When a Zn atom (bonded to 4 O; 3.35 Å from the defect) at an O vacancy (charge +2; the missing O was bonded to 1 In, 1 Ga and 1 Zn; nearest metals Zn at 2.2 Å, Ga at 3.0 Å, Zn at 3.4 Å, In at 3.4 Å and Zn at 3.4 Å) in a-InGaZnO₄ (low density, 5.24 g/cc) is calculated with r²SCAN (remark: not checked against measurements; a learned potential made the glass; the structure isn't a minimum in HSE06; includes a lasting rearrangement of the glass; without the cell's charged background, about 0.2 eV higher per unit of positive charge; with the core hole its sign may differ), the initial-state ΔBE(Zn 1s) vs. the Zn mean in the defect-free film is -0.18 eV and the initial-state Zn 1s core-level binding energy shift relative to the same atom in the defect-free structure is -0.35 eV.